First-principles data

compound	system	theory	remark	transition-state energy relative to that on the clean surface, both referenced to the gas phase [eV]
reaction Ru(Me-amd)2(CO)2* → Ru(CH3NC(CH3)NCH2)(Me-amd)(CO)2* + H* on Ru(10-15) precovered with 5.9 Al per nm²	1.69 nm² cell, Me-amd: N,N'-dimethylacetamidinate	rev-vdW-DF2	this method missed its lab check on clean surfaces' barriers; it binds differently on the clean surface	1.52
the reaction H2O2* → OOH* + H* on Rh(111) precovered with 11.9 O per nm²	1.01 nm² cell	RPBE//rev-vdW-DF2	the clean surface's value is doubtful	0.58
the reaction HCOOH* → COOH* + H* on Ir(211) precovered with 1.6 (MeCp) per nm²	1.82 nm² cell	r2SCAN+rVV10//rev-vdW-DF2	the same calculation in rev-vdW-DF2 missed its lab check on clean surfaces' barriers; the clean surface's cell may differ in width; the clean surface's value is doubtful	0.06